{"formula": "Ba2MgGe2", "sg": "P4/mbm", "xc": "r2SCAN meta-GGA", "states at Fermi level [per eV per atom]": 0.647}